{"formula": "titanium germanide (TiGe)", "sg": "Pnma", "xc": "r2SCAN meta-GGA", "magnetic moment [μB per atom]": 0.00}
{"formula": "Br3 C1 Na1 Sr3", "sg": "I4_132", "xc": "r2SCAN meta-GGA", "volume [Å³ per atom]": 28.0}